Computed values

Calculations on AlB2 (aluminium diboride) (P6/mmm) with AM05 yield a near-Fermi-level density of states (DOS, window half-width ≈ 0.4 eV) of 0.110 states/eV per atom.
Calculations on the (110) surface of CoPdNi2 (P4/mmm) (9.1 Å film) with r2SCAN yield a vacuum work function of 4.76 eV.
Calculations on PdRh6Ir (P4/mmm) with HSEsol yield a near-Fermi-level density of states (DOS, window half-width ≈ 0.4 eV) of 0.854 states/eV per atom.
Calculations on the (001) surface of Ti5NbRu6 (Immm) (13.0 Å film) with r²SCAN+SOC (remark: doubtful: it includes the strain energy of another functional's geometry) yield a surface formation energy of 2.68 J/m2.
Calculations on the (100) surface plane of Ag2BaGe2 (I4/mmm) (4.6 Å film) with HSE06 yield a vacuum work function of 3.32 eV.
With PBEsol, we obtain for neutral H in an interstitial position (H_i) in NbTiBa2O6 (Fm-3m) (30-atom cell) a near-Fermi-level density of states (DOS, window half-width ≈ 0.4 eV) of 0.243 states/eV per atom.
With r2SCAN, we obtain for Mg5RhCu (C2/m) a near-Fermi-level density of states (DOS, window half-width ≈ 0.4 eV) of 0.385 states/eV per atom.
With r2SCAN, we obtain for the (110) surface plane of Co4RuZr5 (P4/mmm) (4.5 Å film) (remark: doubtful) a spin polarization around the Fermi energy of -23.99 %.
Calculations on a neutral Ca-on-Ba antisite in BaCaIrGa (R3m) (28-atom cell) with r2SCAN yield a mean outward displacement of first-shell atoms from the defect site of 0.018 Å and a greatest distance moved by any host atom of 0.077 Å.
With r2SCAN, we obtain for a N-on-O substitution (NO) (site 3 of 8) in Ti3SeO8 (P1) (1 in 24) a total spin moment ms of the cell of 1 μB and a largest atomic spin magnetic moment of 0.658 μB.
With PBEsol, we obtain for Ge substituting for Al (next to 6 Al, 3 Hf and 3 Nb) in Hf3NbAl2C2 (P3m1) (1 in 8) a near-Fermi-level density of states (DOS, window half-width ≈ 0.4 eV) of 0.323 states/eV per atom.
Calculations on a Nb-on-W substitution (NbW) (next to 6 Te) in ordered WS0.5Te1.5 (P-3m1) (25% Nb) with PBEsol+DMFT yield a largest paramagnetic-state d-shell local moment at long times of 0.293 μB and a largest instantaneous d-electron local moment of 1.757 μB.
With N12, we obtain for a neutral missing Cs atom (VCs) in NiCs2Cl5 (I4mm) (32-atom cell, from the pure elements) (remark: doubtful: it includes the strain energy of another functional's geometry) a formation energy E_f of 4.62 eV.
With PBEsol, we obtain for the (110) surface of Co2PdAl3 (P4/mmm) (7.9 Å film) a near-Fermi-level density of states (DOS, window half-width ≈ 0.2 eV) of 0.648 states/eV per atom, a spin polarization around the Fermi energy of -17.25 % and a largest atomic spin magnetic moment of 0.680 μB.
With AM05, we obtain for Te substituting for Se in Hf4AlC2Se (P-6m2) (1 in 4) (remark: doubtful: it includes the strain energy of another functional's geometry) an energy of substitution of 1.82 eV.
With r2SCAN, we obtain for Sn2Zr6Ge (P-62m) a mean atomic volume of 22.1 A^3/atom.
With N12, we obtain for a Lu-on-Gd substitution (Lu_Gd) in zircon gadolinium orthovanadate (1 in 6) a total spin moment ms of the cell of 35 μB and a largest atomic spin magnetic moment of 6.752 μB.
With PBEsol, we obtain for RbCsTe (P4/nmm) a G_Hill of 4.93 GPa, an isotropic Young's modulus in the Voigt–Reuss–Hill (VRH) scheme of 13.03 GPa, a single-crystal elastic constant C11 of 18.56 GPa, a single-crystal elastic constant C12 of 9.37 GPa, a single-crystal elastic constant C13 of 8.43 GPa and a single-crystal elastic constant C33 of 19.65 GPa.
Calculations on CsZnAs (P-6m2) with r²SCAN+SOC yield a me* of 0.09 m_e.
Calculations on Zn4Se5O3 (P-43m) with LDA yield a near-Fermi-level density of states (DOS, window half-width ≈ 0.4 eV) of 0.941 states/eV per atom.
Calculations on a neutral Rh vacancy (site 1 of 4) in MnFe2Rh9 (P4/mmm) (48-atom cell, from the pure elements) with r2SCAN (remark: not the ground state) yield a formation energy E_f of 1.93 eV.
Calculations on In substituting for Al (next to 8 Al and 4 Cu) in CuAl7 (Cm) (1 in 42) with r2SCAN yield an energy of substitution of 0.71 eV.
With MGGAC, we obtain for a sheet of LaPtI a VBM depth below vacuum of 5.37 eV.
With SG4, we obtain for Sn2Hg2Sr3 (Immm) a near-Fermi-level density of states (DOS, window half-width ≈ 0.4 eV) of 0.493 states/eV per atom.